{"formula": "MgZn2S3", "sg": "Cc", "xc": "r2SCAN meta-GGA", "volume [Å³ per atom]": 20.6}
{"formula": "pyroxene-type BiGaO3", "xc": "r2SCAN, of the electrons alone, at long wavelengths", "birefringence": 0.123, "refractive index": 2.187}